{"compound": "the transition state in the aqueous cleavage of the Sn-O bond of Sn(OH)3-OSn(OH)3 (a cluster model of SnO2) by OH⁻", "system": "3 further explicit waters, etchant at 1 mol/L, hydrolysis; at this point: Sn-O breaks", "method": "ωB97M-V/SMD//B3LYP-D4", "Sn-O WBO (bond to leaving group)": 0.04}